Compound; Symmetry; Theory; Density of states within about 0.4 eV of the Fermi level [states/eV per atom]; Spin polarisation near the Fermi level [%]; Largest spin moment on one atom [μB]
Co₈Fe₂WNb; P4̄m2; r2SCAN; 1.082; -50.28; 2.995